Computed values

## amorphous InGaZnO4, O atom (bonded to 2 In and 1 Ga; 2.47 Å from the defect) at interstitial H (charge +1; as a hydroxyl; nearest metals Ga at 2.4 Å, Ga at 2.6 Å, In at 2.7 Å, In at 2.8 Å and In at 2.8 Å)
LAK on r2SCAN geometries results
remark: such values missed their lab check; a learned potential made the glass
quadrupole coupling C_Q of ¹⁷O: 5.11 MHz